{"compound": "BaPd₂Ge₂", "space_group": "I4/mmm", "method": "GGA-PBEsol", "calculated density [g/cm^3]": 7.77, "energy relative to competing phases [meV per atom]": 18, "Fermi-level density of states [per eV per atom]": 0.65}